DFT results

Ag<sub>2</sub>GaBS<sub>4</sub> [I-4, tetragonal]; r2SCAN; theoretical bandgap 2.11 eV
CdLaAg<sub>2</sub> [R-3m, rhombohedral]; PET-OMAD-S (machine-learned potential); bulk modulus K 59 GPa
Ir<sub>2</sub>ZnAl [I4/mmm, tetragonal]; MS-B86bl; average DOS within approximately ±0.4 eV of the Fermi level 0.333 states/eV per atom
Cd<sub>6</sub>SeTe<sub>5</sub> [P3m1, trigonal]; r2SCAN; lattice parameter along the a axis 4.586 Å; c lattice constant 22.52 Å; crystallographic density D<sub>x</sub> 5.634 g/cm^3; mean distance to the closest neighbouring atom 2.791 Å